Formula & Symmetry & System & Functional & Volume per atom [Å³/atom] \\
\hline
monoclinic Zr₄PTe₅ & C2/m & - & DFT (r2SCAN) & 27.1 \\
Dy30O43(SO2) & P-1 & no spin & DFT (r2SCAN) & 13.8 \\
triclinic Pb₈RhSn₇Te₁₆ & P1 & - & r2SCAN+rVV10 & 32.6 \\
hexagonal AlTi₆GeN₄ & P6̄m2 & non-spin-polarized & DFT (r2SCAN) & 11.7 \\